At the PBEsol level, NiAg7 (I4/mmm) shows a lowest optical phonon at the zone centre (negative if imaginary) of 86.66 cm⁻¹.
According to HSE06, AlNF (C2/m) has a theoretical band gap of 1.5 eV.
According to r2SCAN, Nb2GaSn3 (Fdd2) has a volume of 22 Å³/atom.
According to M11-L, ordered Hg0.5Zn0.5O (R-3m) has a theoretical smallest direct gap of 1.273 eV.
According to HISS, Cr4AgHgSe8 (F-43m) (spins parallel) has a theoretical band gap of 0.0 eV.
At the AM05 level, Pb2Cd3SeTe4 (Cm) (remark: doubtful: it includes the strain energy of another functional's geometry) shows an energy of formation of -0.3 eV/atom.
According to r²SCAN+D3(BJ), SrAl2SnO6 (P-3m1) has a mean electron mass of 0.43 m_e.
According to r²SCAN+rVV10, Ti3V3MoCo (R-3) has a density of states within about 0.4 eV of the Fermi level of 1.082 states/eV per atom.
According to PBEsol, CrCoFe6 (I4/mmm) (remark: doubtful; without LO-TO splitting) has a top optical phonon of 314 cm-1.
At the r2SCAN level, gamma-Ba4Ta2O9 (P63/m) (-2.4% uniaxial strain along [1-100]) shows an energy relative to the unstrained cell of 3.099 meV/atom and a uniaxial stress, positive in tension of -2.377 GPa.
At the WC level, Mn2FePd6 (Fmmm) (+4.5% shear strain between [100] and [010]) (remark: not the ground state) shows a net moment of 1.4 μB/atom.
According to r2SCAN, Ca2Ag (I4/mcm) has an energy of formation of -0.2 eV/atom.
At the r2SCAN level, MoPt3 (Pm-3m) (-1.5% biaxial strain in the (001) plane) (remark: doubtful) shows a mean Fermi velocity of 3.828 10⁵ m/s, an energy relative to the unstrained cell of 7.782 meV/atom and a mean in-plane stress, positive in tension of -5.387 GPa.
According to PET-MAD-S 1.6 (machine-learned potential), BeZnPb2As4 (C2) has an energy relative to the I-42m order of -5.501 meV/atom.
At the vdW-DF2 level, ZrNbZn6 (Cmmm) (P4/mmm order) shows a theoretical band gap of 0.0 eV.
According to MACE-MPA-0 (machine-learned potential), WAgCoCu (F-43m) (remark: without LO-TO splitting) has a top optical phonon of 187 cm-1.
At the HSE06 level, PtS (Fm-3m) (remark: doubtful: it includes the strain energy of another functional's geometry) shows an energy relative to the P42/mmc structure of 642.2 meV/atom.
According to LDA, InGaSTe (R3m) has a theoretical band gap of 0.5 eV.
At the LAK level, BiCrCl6 (C2) (remark: doubtful: it includes the strain energy of another functional's geometry) shows an energy of formation of -1.4 eV/atom.
According to r2SCAN, PbGe2Cl6 (C2/m) (-1% uniaxial strain along [100]) has a theoretical band gap of 3.1 eV.
According to r²SCAN+D3(BJ), ZnSnO2 (Imma) has a mean electron mass of 0.26 m_e.
According to PBEsol, Pt6NiBi (P4/mmm) has a density of 19.04 g/cm³, a mean distance to the nearest neighbour of 2.719 Å, a lattice constant a of 3.946 Å, a lattice constant c of 8.057 Å and a mean distance from the Pt site to its 12 nearest neighbours of 2.811 Å.
At the r2SCAN level, RhCo7 (P-6m2) shows a theoretical band gap of 0.0 eV.
At the PBEsol level, Rh3CoCu6Al2 (Cm) shows a volume of 12 Å³/atom.
At the AM05 level, KNaPH (P3m1) (+3% uniaxial strain along [11-20]) shows a mean electron mass of 0.26 m_e.
According to r2SCAN, Sr2Cu2ZrSe5 (C2/m) (+1.5% uniaxial strain along [010]) has a lattice constant a of 13.52 Å, a lattice constant b of 4.106 Å, a lattice constant c of 9.497 Å, a density of 5.530 g/cm³, a mean distance to the nearest neighbour of 2.576 Å and a shortest distance from Cu to its first shell of neighbours of 2.405 Å.
At the MACE-MPA-0 (machine-learned potential) level, Co2Cu4AgPt (Pmm2) shows a lowest optical phonon at the zone centre (negative if imaginary) of 47.17 cm⁻¹.
At the DD-r²SCANH level, Cs2NaScCl6 double perovskite (Fm-3m) (-1% biaxial strain in the (001) plane) shows a theoretical band gap of 7.7 eV.
At the HSE06 level, Lu2S2Te (Immm) shows a theoretical smallest direct gap of 2.957 eV.
At the HSE06 level, LaSc6InN8 (C2/m) shows a theoretical band gap of 0.6 eV.
At the HSE06 level, CsKTeSe (P3m1) (+2.4% uniaxial strain along [11-20]) shows a volume of 46 Å³/atom.
According to r2SCAN, AuCu6In (P-6m2) has a volume of 13 Å³/atom.